| crystal | case | method | remark | peak absorption cross section at the oxygen K edge (1st peak out of 3) [Mb] | X-ray absorption cross-section σ at the 2nd of 3 O K-edge peaks [Mb] | O K-edge absorption cross section at the 3rd of 3 peaks [Mb] |
|---|---|---|---|---|---|---|
| amorphous In-Ga-Zn-O (In:Ga:Zn = 2:3:1) | O atom (neighbours Ga at 1.87 Å (which has 4 O), Ga at 1.87 Å (4 O), Ga at 1.92 Å (4 O)), defect-free, melt-quenched sample 8, broadened by 1 eV, energy scale aligned to the experimental peak of ZnO | LAK with a full core hole on r2SCAN geometries | not checked against measurements; a learned potential made the glass | 1.37 | 0.62 | 0.44 |